Computed values

Task: estimate the MS0 result for ordered Cd₀.₁₂₅Mg₀.₈₇₅S₀.₇₅Se₀.₂₅ (P3m1) (ε_biax = +3% in the (0001) plane).
Answer: theoretical minimum direct band gap 2.994 eV

Q: What does r²SCAN+rVV10 give for C₅FeSe₅ (C2/c) (ε_biax = +2% in the (100) plane)?
A: The theoretical minimum direct band gap is 1.835 eV.

Task: estimate the r²SCAN+D3(BJ) result for PAt3 (R-3) (on the lattice of AsAt3).
Answer: theoretical minimum direct band gap 1.643 eV

Q: What does HSEsol give for PtSe₂ (R3̄m)?
A: The theoretical minimum direct band gap is 1.280 eV.

Task: estimate the WC result for KSbTe₂ (R3m).
Answer: theoretical minimum direct band gap 1.208 eV

Q: What does r²SCAN+D3(BJ)-ATM give for C16H6S6 (C2/c)?
A: The theoretical minimum direct band gap is 1.859 eV.

Q: What does r²SCAN give for Cd2Mg3Te5 (I-4m2)?
A: The theoretical minimum direct band gap is 2.161 eV.

Q: What does LDA give for Na₂AuBi (Cmcm)?
A: The theoretical minimum direct band gap is 0.259 eV.